| crystal | space group | functional | average second-order on-site IFC of Bi atoms [N/m] | average second-order on-site IFC of Te atoms [N/m] | average second-order on-site IFC of Se atoms [N/m] |
|---|---|---|---|---|---|
| Bi4Te3Se3 | Cm | r2SCAN+rVV10 | 80 | 79 | 63 |